First-principles data

* silanol-terminated SiO2(101) in the α-cristobalite structure, αOH = 4.9 OH/nm² (single silanols only), reaction O-SiH(NMe2)2* → O-SiH2(NMe2)* + MeN=CH2 (β-hydride elimination; following O-H* + SiH(NMe2)3 → O-SiH(NMe2)2* + HNMe2; the grafted Si is bonded to one O of the surface), 1.63 nm² cell: HSE06-D3(BJ)//r2SCAN+rVV10 (remark: not checked against measurements) energy of reaction to the separated products 2.34 eV, overall reaction energy to separated products, best site found 2.13 eV, energy change of reaction up to the adsorbed products 1.66 eV, energy needed to release the adsorbed product into the gas phase 0.68 eV
* reaction NiF* → Ni* + F* on Ni-terminated δ-Ni2Si(100) (axes b < a < c): rev-vdW-DF2 (remark: this method puts whole depositions too far uphill) energy change of the surface reaction, each species adsorbed on its own -0.61 eV